DD-PBE0 on HSE06 geometries gives V_Al-Y_Al in wurtzite aluminium nitride (charge -1, spin 1, about Cs symmetry, nucleus: Al with 4 N at 1.86 to 1.90 Å, 1.86 Å from the atom with the most spin, mean of 2 alike) (remark: the sign means little, as η is near 1) a ²⁷Al quadrupolar coupling constant of -3.23 MHz.

r²SCAN on HSE06 geometries predicts that Mn on Al's site in alpha-Al2O3 [R-3c] (charge -1, spin 5/2, about C3 symmetry, nucleus: Al with 6 O at 1.83 to 2.02 Å, 2.82 Å from the atom with the most spin, mean of 3 alike) has a ²⁷Al quadrupolar coupling constant of 1.89 MHz and a Voronoi spin population of the atom of 0.001 electrons.